First-principles data

Formula; Space group; System; Functional; Remark; Result
ordered Zr₀.₄Ti₀.₆N; #139; -1.5% biaxial strain parallel to (001); revPBE; -; density of electronic states g(E) within roughly 0.2 eV on either side of the Fermi level 0.394 states/eV per atom
TaVS₅; #107; at 2 GPa; PBE; -; density of electronic states g(E) within roughly 0.2 eV on either side of the Fermi level 0.570 states/eV per atom
ZrHfCN; #160; with the lattice vectors of ZrTaCN; PBE; -; "density of electronic states g(E) within roughly 0.2 eV on either side of the Fermi level 0.231 states/eV per atom; average Fermi velocity 8.672 10⁵ m/s"
Mn₃Ni; #221; -; r²SCAN; not the ground state; "density of electronic states g(E) within roughly 0.2 eV on either side of the Fermi level 1.142 states/eV per atom; spin polarisation of the electronic states near the Fermi level 3.65 %; maximum spin magnetic moment on a single atom 2.675 μ_B"
Ir6PtNi; P-6m2; -; LDA; -; density of electronic states g(E) within roughly 0.2 eV on either side of the Fermi level 1.697 states/eV per atom
CoPt2NiSi4; Pm; -1% uniaxial strain along [001]; PBEsol; -; "density of electronic states g(E) within roughly 0.2 eV on either side of the Fermi level 0.255 states/eV per atom; E_strained − E_unstrained 0.900 meV atom⁻¹; σ (uniaxial, tension positive) -2.124 GPa"
HfTa₃CN₃; #38; -; rVV10; -; density of electronic states g(E) within roughly 0.2 eV on either side of the Fermi level 0.293 states/eV per atom
RhPtO₄; #65; +1.5% uniaxial deformation along [010]; PBEsol; doubtful: the average over energy may be far from the value at the Fermi level itself, and can even change the other way; density of electronic states g(E) within roughly 0.2 eV on either side of the Fermi level 0.649 states/eV per atom
TaSnSe2S2; -; sheet; r²SCAN; -; density of electronic states g(E) within roughly 0.2 eV on either side of the Fermi level 0.447 states/eV per atom
HfTaTe4; P2/m; -; PBE; -; density of electronic states g(E) within roughly 0.2 eV on either side of the Fermi level 0.521 states/eV per atom
IrCuSbAs; #156; with the lattice vectors of CoCuSbAs; PBEsol; -; "density of electronic states g(E) within roughly 0.2 eV on either side of the Fermi level 0.571 states/eV per atom; average Fermi velocity 5.784 10⁵ m/s"
CrWN₂; #25; -2% uniaxial deformation along [010]; PW91; -; "density of electronic states g(E) within roughly 0.2 eV on either side of the Fermi level 0.611 states/eV per atom; average Fermi velocity 3.377 10⁵ m/s"
Sr₂PbSnO₆; #123; -; PBE; doubtful; density of electronic states g(E) within roughly 0.2 eV on either side of the Fermi level 0.027 states/eV per atom
L10 titanium aluminide; -; -; MS2; -; "density of electronic states g(E) within roughly 0.2 eV on either side of the Fermi level 0.811 states/eV per atom; average Fermi velocity 3.981 10⁵ m/s"
TiS₂ (titanium disulfide); #164; -; LDA (VWN); -; "density of electronic states g(E) within roughly 0.2 eV on either side of the Fermi level 0.207 states/eV per atom; average Fermi velocity 3.563 10⁵ m/s"
TiNiGe₂; #31; -2.25% uniaxial deformation along [100]; PBE; -; "density of electronic states g(E) within roughly 0.2 eV on either side of the Fermi level 0.478 states/eV per atom; E_strained − E_unstrained 3.229 meV atom⁻¹; σ (uniaxial, tension positive) -3.026 GPa"
TaWCN; R3m; +1.5% uniaxial strain along [0001]; PBE; -; "density of electronic states g(E) within roughly 0.2 eV on either side of the Fermi level 0.306 states/eV per atom; average Fermi velocity 6.817 10⁵ m/s"
Ti₂WSi₂Ge₄; #5; +0.8% uniaxial deformation along [010]; r²SCAN; -; "density of electronic states g(E) within roughly 0.2 eV on either side of the Fermi level 0.283 states/eV per atom; E_strained − E_unstrained 0.799 meV atom⁻¹; σ (uniaxial, tension positive) 2.232 GPa"
CoGe (cobalt monogermanide); #221; -; r2SCAN+rVV10; -; "density of electronic states g(E) within roughly 0.2 eV on either side of the Fermi level 0.245 states/eV per atom; average Fermi velocity 7.830 10⁵ m/s; spin polarisation of the electronic states near the Fermi level 31.59 %; maximum spin magnetic moment on a single atom 0.975 μ_B"
LaPt5; P6/mmm; -3% biaxial strain in the (0001) plane; PBE; doubtful; density of electronic states g(E) within roughly 0.2 eV on either side of the Fermi level 0.613 states/eV per atom
fluorite-type AuIn₂; -; -; PBE; -; "density of electronic states g(E) within roughly 0.2 eV on either side of the Fermi level 0.351 states/eV per atom; average Fermi velocity 11.56 10⁵ m/s"
CoAl; R-3m; +1.5% uniaxial strain along [11-20]; PBEsol; -; "density of electronic states g(E) within roughly 0.2 eV on either side of the Fermi level 0.876 states/eV per atom; average Fermi velocity 3.505 10⁵ m/s; spin polarisation of the electronic states near the Fermi level -28.81 %; maximum spin magnetic moment on a single atom 0.651 μ_B; E_strained − E_unstrained 0.733 meV atom⁻¹; σ (uniaxial, tension positive) 1.407 GPa"
ordered Sn₂.₅Ge₀.₅C₂; #160; -; rev-vdW-DF2; -; density of electronic states g(E) within roughly 0.2 eV on either side of the Fermi level 0.318 states/eV per atom
CdSbSnBr; #59; -; RPBE; -; density of electronic states g(E) within roughly 0.2 eV on either side of the Fermi level 0.263 states/eV per atom